Simulation summary

Formula	Space group	Method	Calculated minimum direct band gap [eV]
ordered CdS0.6Se0.4	R3m	PBE0	2.292